We ran r²SCAN on NiHfSi2 in Pmma and found that its density of states N(E) averaged over approximately E_F ± 0.2 eV is 0.387 states/eV per atom.
When NbBiSe4 in P-6m2 is calculated with LDA (VWN), the density of states N(E) averaged over approximately E_F ± 0.2 eV is 0.855 states/eV per atom.
We ran PBEsol on CdLi2Sb in Fm-3m (remark: doubtful) and found that its density of states N(E) averaged over approximately E_F ± 0.2 eV is 0.259 states/eV per atom and its Fermi-surface average of v_F is 10.02 10⁵ m/s.
We ran r²SCAN on rock-salt zirconium(III) nitride in Fm-3m and found that its density of states N(E) averaged over approximately E_F ± 0.2 eV is 0.324 states/eV per atom and its Fermi-surface average of v_F is 10.46 10⁵ m/s.
When InBAsBi in R3m is calculated with r²SCAN+D3(BJ), the density of states N(E) averaged over approximately E_F ± 0.2 eV is 0.353 states/eV per atom and the Fermi-surface average of v_F is 9.092 10⁵ m/s.
When Ni in Fm-3m is calculated with PW91, the density of states N(E) averaged over approximately E_F ± 0.2 eV is 1.727 states/eV per atom, the Fermi-surface average of v_F is 2.702 10⁵ m/s, the DOS spin polarization near E_F is -79.72 %, the G_Hill is 90.12 GPa, the Young's modulus E in the Hill approximation is 234.5 GPa and the C11 is 271.4 GPa. Experimentally, Ni (Fm-3m) has a shear modulus of 80 GPa, a Young's modulus of 207 GPa (bulk) and a C11 of 246.5 GPa (fcc).
When Pb3Ga in Fm-3m is calculated with LDA (remark: doubtful), the density of states N(E) averaged over approximately E_F ± 0.2 eV is 0.634 states/eV per atom and the Fermi-surface average of v_F is 9.710 10⁵ m/s.
When NbZrSr2O6 in P4/mmm (on the lattice of Sr2ZrMnO6) is calculated with PBE, the density of states N(E) averaged over approximately E_F ± 0.2 eV is 0.187 states/eV per atom.
When Mo3Ga in Pm-3n (on the lattice of V3Ga) is calculated with r²SCAN, the density of states N(E) averaged over approximately E_F ± 0.2 eV is 0.371 states/eV per atom.
We ran WC on rock-salt titanium(III) nitride and found that its density of states N(E) averaged over approximately E_F ± 0.2 eV is 0.403 states/eV per atom and its Fermi-surface average of v_F is 7.327 10⁵ m/s.
When TiVC2 in P-6m2 is calculated with r²SCAN, the density of states N(E) averaged over approximately E_F ± 0.2 eV is 0.474 states/eV per atom and the Fermi-surface average of v_F is 4.309 10⁵ m/s.
When indium(II) selenide (InSe) in P63/mmc is calculated with vdW-DF-cx, the density of states N(E) averaged over approximately E_F ± 0.2 eV is 0.332 states/eV per atom, the Fermi-surface average of v_F is 7.598 10⁵ m/s, the G_Hill is 24.74 GPa, the Young's modulus E in the Hill approximation is 64.00 GPa, the total-energy difference E − E_R3m is 32.39 meV atom⁻¹ and the VRH Poisson's ratio is 0.293.